According to PET-OMat-S (machine-learned potential), MAX-phase GaV<sub>2</sub>C (+1.2% uniaxial strain along [11-20]) (remark: without LO-TO splitting) has an ω<sub>max</sub>(Γ) of 683 1/cm.